Computed values

## amorphous Ga-Zn-O with Ga:Zn = 1:2, Zn atom (bonded to 5 O; 3.88 Å from the defect) at an O vacancy holding two H (charge 0; as two H on metals; the missing O was bonded to 2 Ga and 1 Zn; nearest metals Zn at 1.7 Å, Ga at 2.3 Å, Ga at 2.3 Å, Zn at 3.4 Å and Ga at 3.4 Å)
HSE06 on r2SCAN geometries results
remark: such values missed their lab check; a learned potential made the glass; the sign means little, as η is near 1
⁶⁷Zn quadrupole coupling constant (C_Q): 19.2 MHz

## amorphous 3:1:1 indium-gallium-zinc oxide, Zn atom (bonded to 4 O at 1.92 to 2.02 Å), pristine, quenched model 5
HSE06 on r2SCAN geometries results
remark: such values missed their lab check; a learned potential made the glass
⁶⁷Zn quadrupole coupling constant (C_Q): -19.7 MHz

## amorphous In-Zn-O with In:Zn = 1:2, Zn atom (bonded to 4 O; 3.68 Å from the defect) at an O vacancy (charge 0; the missing O was bonded to 1 In and 3 Zn; nearest metals Zn at 1.5 Å, Zn at 1.7 Å, Zn at 1.8 Å, In at 2.8 Å and In at 2.9 Å)
HSE06 on r2SCAN geometries results
remark: such values missed their lab check; a learned potential made the glass
⁶⁷Zn quadrupole coupling constant (C_Q): 14.8 MHz

## amorphous In-Zn-O with In:Zn = 1:5, Zn atom (bonded to 4 O; 3.84 Å from the defect) at interstitial H (charge -1; as a hydroxyl; nearest metals Zn at 2.4 Å, Zn at 2.6 Å, Zn at 2.7 Å, Zn at 2.9 Å and Zn at 3.0 Å)
HSE06 on r2SCAN geometries results
remark: such values missed their lab check; a learned potential made the glass; it may ionize in a larger cell; metals trap two of the electrons, and in HSE06 such forms are almost never as stable as charge +1
⁶⁷Zn quadrupole coupling constant (C_Q): -22.0 MHz

## amorphous 1:3:6 indium-gallium-zinc oxide, Zn atom (bonded to 4 O; 2.66 Å from the defect) at an O vacancy holding two H (charge +2; as one H on metal and a hydroxyl; the missing O was bonded to 3 In and 1 Zn; nearest metals In at 2.2 Å, In at 2.4 Å, Zn at 2.5 Å, In at 3.1 Å and In at 3.2 Å)
HSE06 on r2SCAN geometries results
remark: such values missed their lab check; a learned potential made the glass
⁶⁷Zn quadrupole coupling constant (C_Q): -13.9 MHz

## amorphous 5:1:6 indium-gallium-zinc oxide, Zn atom (bonded to 4 O; 3.14 Å from the defect) at interstitial H (charge -1; as a hydroxyl; nearest metals Zn at 2.6 Å, In at 2.7 Å, Ga at 2.8 Å, In at 2.9 Å and In at 2.9 Å)
HSE06 on r2SCAN geometries results
remark: such values missed their lab check; a learned potential made the glass; it may ionize in a larger cell; metals trap two of the electrons, and in HSE06 such forms are almost never as stable as charge +1
⁶⁷Zn quadrupole coupling constant (C_Q): 11.0 MHz

## amorphous In-Zn oxide (In:Zn = 1:1), Zn atom (bonded to 5 O at 1.90 to 2.43 Å), defect-free, quenched sample 5
r²SCAN results
remark: such values missed their lab check; a learned potential made the glass
⁶⁷Zn quadrupole coupling constant (C_Q): 22.5 MHz
asymmetry parameter η of the electric field gradient tensor: 0.86

## amorphous In-Zn-O with In:Zn = 1:3, Zn atom (bonded to 3 O; to 4 O without the defect; 1.48 Å from the defect) at an O vacancy with one H 3.9 Å away (charge -1; as H on metal; the missing O was bonded to 1 In and 3 Zn; the metals nearest to the vacant site are Zn at 1.5 Å, Zn at 1.7 Å, Zn at 1.8 Å, Zn at 2.6 Å and Zn at 2.9 Å)
HSE06 on r2SCAN geometries results
remark: such values missed their lab check; a learned potential made the glass; metals trap two of the electrons, and in HSE06 such forms are almost never as stable as charge +1
⁶⁷Zn quadrupole coupling constant (C_Q): 14.8 MHz

## amorphous Ga-Zn-O with Ga:Zn = 1:5, Zn atom (bonded to 4 O; 3.81 Å from the defect) at an O vacancy holding two H (charge 0; as two H on metals; the missing O was bonded to 4 Zn; nearest metals Zn at 2.0 Å, Zn at 2.1 Å, Zn at 2.4 Å, Zn at 2.8 Å and Zn at 2.9 Å)
HSE06 on r2SCAN geometries results
remark: such values missed their lab check; a learned potential made the glass; includes a lasting rearrangement of the glass
⁶⁷Zn quadrupole coupling constant (C_Q): 20.4 MHz

## underdense amorphous InGaZnO4 of density 5.24 g/cm³, Zn atom (neighbours O at 1.93 and 1.96 Å; H at 1.62 Å; nearest metal Ga at 2.65 Å; 1.59 Å from the defect) at an O vacancy with one H 2.4 Å away (charge -1; as H on metal; the missing O was bonded to 1 Ga and 2 Zn; the metals nearest to the vacant site are Zn at 1.5 Å, Ga at 1.6 Å, Zn at 1.6 Å, Zn at 3.5 Å and Ga at 3.6 Å)
HSE06 on r2SCAN geometries results
remark: such values missed their lab check; a learned potential made the glass; metals trap two of the electrons, and in HSE06 such forms are almost never as stable as charge +1
⁶⁷Zn quadrupole coupling constant (C_Q): 16.8 MHz
asymmetry parameter η of the electric field gradient tensor: 0.73

## amorphous Ga-Zn oxide (Ga:Zn = 1:1), Zn atom (bonded to 4 O at 1.89 to 2.06 Å), defect-free, quenched sample 8
HSE06 on r2SCAN geometries results
remark: such values missed their lab check; a learned potential made the glass
⁶⁷Zn quadrupole coupling constant (C_Q): 15.9 MHz

## amorphous 10:1:1 indium-gallium-zinc oxide, Zn atom (bonded to 4 O and 1 H; to 4 O without the defect; 1.87 Å from the defect) at an O vacancy holding two H (charge +2; as one H on metal and a hydroxyl; the missing O was bonded to 2 Ga and 1 Zn; nearest metals Ga at 1.8 Å, Zn at 1.9 Å, Ga at 2.8 Å, Ga at 3.2 Å and In at 3.5 Å)
r²SCAN results
remark: such values missed their lab check; a learned potential made the glass
⁶⁷Zn quadrupole coupling constant (C_Q): 5.7 MHz
asymmetry parameter η of the electric field gradient tensor: 0.05